Computed values

Ir3ZnGa2 (P4/mmm)
functional: PBEsol
elastic tensor component C33: 364.6 GPa
elastic tensor component C44: 106.2 GPa
isotropic Poisson ratio (VRH): 0.317
vL (polycrystal): 4.885 km/s
polycrystalline shear wave velocity: 2.526 km/s
θD^el: 352.9 K

Nb5WMn4 (P4/mmm)
functional: PBEsol
elastic tensor component C33: 422.9 GPa
elastic tensor component C44: 56.45 GPa
isotropic Poisson ratio (VRH): 0.346
vL (polycrystal): 5.892 km/s
polycrystalline shear wave velocity: 2.858 km/s
θD^el: 392.4 K

Ga3Al5As6Sb2 (R3m)
functional: PBEsol
elastic tensor component C33: 128.6 GPa
elastic tensor component C44: 31.69 GPa
isotropic Poisson ratio (VRH): 0.266
HV (empirical estimate): 5.350 GPa

MgTaOs2 (P4/mmm)
functional: PBEsol
elastic tensor component C33: 272.6 GPa
elastic tensor component C44: 103.9 GPa
isotropic Poisson ratio (VRH): 0.286
vL (polycrystal): 4.688 km/s
polycrystalline shear wave velocity: 2.565 km/s
θD^el: 343.1 K

YRhZn (P-62m)
functional: PBEsol
elastic tensor component C33: 136.7 GPa
elastic tensor component C44: 52.58 GPa
isotropic Poisson ratio (VRH): 0.355
vL (polycrystal): 4.534 km/s
polycrystalline shear wave velocity: 2.149 km/s
θD^el: 273.3 K

MgAl2SnAs4 (I-42m)
functional: r2SCAN
elastic tensor component C33: 94.94 GPa
elastic tensor component C44: 43.80 GPa
isotropic Poisson ratio (VRH): 0.279
vL (polycrystal): 5.150 km/s
polycrystalline shear wave velocity: 2.851 km/s
θD^el: 323.1 K

SrMg2Zn2In2 (R-3m)
functional: PBEsol
elastic tensor component C33: 69.64 GPa
elastic tensor component C44: 27.34 GPa
isotropic Poisson ratio (VRH): 0.209
vL (polycrystal): 4.162 km/s
polycrystalline shear wave velocity: 2.525 km/s
θD^el: 289.7 K

HfPd4In3 (I4/mmm)
functional: PBEsol
elastic tensor component C33: 181.0 GPa
elastic tensor component C44: 70.84 GPa
isotropic Poisson ratio (VRH): 0.358
vL (polycrystal): 4.275 km/s
polycrystalline shear wave velocity: 2.011 km/s
θD^el: 261.1 K